First-principles data

Within hybrid DFT (HSE06), neutral vanadium on the Sn site (10-fold site) in ZrV6Sn4 (space group No. 12) (pure-element reservoirs, 33-atom supercell) (remark: doubtful: it includes the strain energy of another functional's geometry) is found to have an E_f of 1.97 eV.
V_Pt (q = 0) (site 1 of 3) in Pt5PdGe2Si (space group No. 8) (pure-element reservoirs, 27-atom supercell) was studied in MACE-MPA-0 (machine-learned potential), where its E_f equals 0.24 eV.
Within DFT-PBEsol, V_Li (q = 0) (site 1 of 2) in Li2MgZnN2 (space group No. 160) (pure-element reservoirs, 24-atom supercell) is found to have an E_f of 1.92 eV.
Within MS-PBEl, Vac_Ca (q = 0) in Ca2VO3 (space group No. 12) (pure-element reservoirs, 48-atom supercell) (remark: doubtful: it includes the strain energy of another functional's geometry) is found to have an E_f of 2.40 eV.
A neutral C vacancy in Ta2CN (space group P-6m2) (36-atom cell, from the pure elements) was studied in PET-OMat-S (machine-learned potential), where its E_f equals 2.52 eV.
V_Al (q = 0) (site 2 of 3) in GaAlAs2 (space group No. 1) (pure-element reservoirs, 24-atom supercell) was studied in PET-OMat-S (machine-learned potential), where its E_f equals 3.59 eV.
Within DFT-PBEsol, Sn_Se (q = 0) (site 1 of 2) in Tl2Cu2SnSe4 (space group No. 42) (pure-element reservoirs, 36-atom supercell) is found to have an E_f of 1.33 eV.
V_K (q = 0) in potassium octahydridotriborate (space group No. 63) (pure-element reservoirs, 72-atom supercell) was studied in LAK (remark: doubtful: it includes the strain energy of another functional's geometry), where its E_f equals 5.72 eV.
Within vdW-DF-C09, V_Sc (q = 0) (next to 1 C and 2 N) in Sc4CN (space group No. 10) (pure-element reservoirs, 24-atom supercell) (remark: doubtful: it includes the strain energy of another functional's geometry) is found to have an E_f of 3.46 eV.
P_As (q = 0) (site 1 of 3) in Ga6PAs5 (space group No. 146) (pure-element reservoirs, 24-atom supercell) was studied in DFT (r2SCAN), where its E_f equals -0.08 eV.
Within DFT-PBEsol, V_K (q = 0) in Fr3K2AgSb2 (space group No. 166) (pure-element reservoirs, 32-atom supercell) (remark: doubtful) is found to have an E_f of 1.20 eV.
Within DFT (r2SCAN), Mg_In (q = 0) in MgPd3In3 (space group No. 166) (pure-element reservoirs, 28-atom supercell) is found to have an E_f of -0.32 eV.